Simulation summary

| formula | space group | case | theory | volume [Å³ per atom] |
|---|---|---|---|---|
| LuScSi2O7 | C2 | +1.2% biaxial strain in the (100) plane | MACE-MPA-0 (machine-learned potential) | 12.4 |